Simulation summary

calcium aluminum silicon nitride in Cc, #9 | revPBE+D3 | formation energy: -1.40 eV/atom